Calculated properties

Crystal	Space group	Case	Method	Remark	Electron effective mass m* [m_e]	experiment
AuNaClBr	R3m	-	r²SCAN	doubtful: the gap is so narrow that the bands may be inverted	0.08	-
Hf4N4SO	Cm	-	SCAN	-	1.12	-
tetragonal SnK2Cl6	P4/mnc	-3% uniaxial strain along [001]	PBE	-	0.66	-
InCu2ScO4	P2/m	-	mBJ	-	0.70	-
SnGeSi6O16	C2	+1% biaxial strain in the (010) plane	PBE	-	0.80	-
GeHf5N8	Pm	-	PBE	doubtful	0.45	-
Ti2SrBaO6	Amm2	at 8 GPa	PBEsol	-	0.53	-
BaPbZr2O6	Amm2	-	PBEsol	-	0.62	-
8H-SiC	P63mc	-	PBEsol	-	0.37	SiC (α, P63mc): electron mass 0.6 m_e (averaged effective mass)
SnZnO3	R32	at 5 GPa	PBEsol	-	0.20	-
double perovskite BiNaCs2I6	-	+1.5% biaxial strain in the (111) plane	r²SCAN	doubtful	0.35	-
ZrHfSr3O7	I4mm	-	PBE	-	0.53	-
WMoO6	P21	+1% biaxial strain in the (001) plane	PBE	doubtful	0.45	-
Ti2LuCsO6	Amm2	at 3 GPa	r²SCAN	-	1.64	-
TiZrPb2O6	P4/mmm	-	PBEsol+U	doubtful	0.84	-
SnMgGe2N4	Cm	at 10 GPa	LDA	-	0.54	-
ordered MgS0.875Se0.125	P3m1	+1% uniaxial strain along [0001]	PBEsol	-	0.24	-
Ca2OF2	Cmmm	at 4.5 GPa	PBEsol	-	0.65	-
Zr2GeSiO8	Cmm2	-	mBJ	-	2.37	-
MnCdSe2	Cm	+2.25% uniaxial strain along [001], other dimensions held	r²SCAN	-	0.18	-
ordered Mg0.5Zn0.5O	Cm	+1.5% uniaxial strain along [100], other dimensions held	LDA	-	0.25	-
ZnTe	-	-	PBE	-	0.08	electron mass 0.122 m_e (cubic)
ordered In0.25Ga0.75Se	P3m1	-0.5% biaxial strain in the (0001) plane	r²SCAN	-	0.13	-
zinc-blende InP	F-43m	-	RPBE	-	0.05	electron mass 0.077 m_e (zincblende, 300 K)
ScInN2	R-3m	-	LDA	-	0.69	-
Ga3AlB2N6	Cm	-	LDA	-	0.40	-
TiSiSe4	P2	-	PBE	-	0.84	-
MgRbF3	Pm-3m	-	LDA	-	0.46	-
SnSSe	Cc	+1.6% uniaxial strain along [010]	PBEsol	-	0.23	-
Ga4P3As	Cm	+3% uniaxial strain along [010], other dimensions held	PBEsol	-	0.07	-
Bi2Li2Se3S	Imm2	-	LAK	-	0.11	-
TiHfLaKO6	F-43m	at 12 GPa	r²SCAN	doubtful	0.62	-